DFT results

crystal; symmetry; functional; result
radium cerium arsenide RaCeAs2; R-3m, rhombohedral; r2SCAN+rVV10; "effective mass of electrons in the (001) plane 32 m₀; electron mass parallel to the c-axis 27 m₀"
rubidium copper cobalt selenide RbCuCoSe3; P2_1/m, monoclinic; r²SCAN; mean imaginary part of the interband dielectric function from 800 to 2500 nm 6.9